Computed values

Formula; Case; Method; Remark; Core-level O 1s binding energy (from the vacuum level of the adsorbate-free surface, calibrated to one measured line) [eV]; Core-level O 1s binding-energy shift (relative to the substrate's own line) [eV]; Initial-state part of the O 1s shift (relative to the substrate's own line) [eV]; Final-state (screening) part of the O 1s shift (relative to the substrate's own line) [eV]
OH-terminated α-cristobalite SiO2(101) bearing 4.9 single Si–OH groups per square nanometer; "O atom (in ClH2NOV; bonded to V; accepting 2 H bonds from O) of the adsorbed product of the step O-VOCl2* + NH3 → O-VOCl(NH2)* + HCl (earlier: VOCl3 binds at O-H and loses Cl as HCl), at a coverage of 0.61/nm²"; r²SCAN ΔSCF on r²SCAN+rVV10 geometries; "its lab check passed, but had no case like this; the product may have lower forms"; 537.33; -0.64; 0.71; -1.35
HfO2(001) (monoclinic, clean surface); "O atom (in C6H15O3Si; bonded to C and Si) of reacted Si(OEt)4 (split into C6H15O3Si (on Hf and O) and C2H5O (on Hf)), at a coverage of 0.95/nm²"; r²SCAN ΔSCF on r²SCAN+rVV10 geometries; "its lab check passed, but had no case like this; the surface is metastable, as it has a lower form; other products may be lower"; 538.64; 2.60; 1.21; 1.39